Computed values

According to GGA-PBEsol, K4(CO3)(O2) [P21, no. 4] has a volume of 18.5 Å³/atom.

At the r²SCAN+rVV10 level, RhC4N3 [Fmmm, no. 69] shows a volume of 13.9 Å³/atom.

According to r²SCAN+rVV10, Be2NiO4 (beryllium nickel oxide) [R-3m, no. 166] has a volume of 8.5 Å³/atom.

According to r²SCAN+rVV10, Tl4TeO5 [P1, no. 1] has a volume of 18.2 Å³/atom.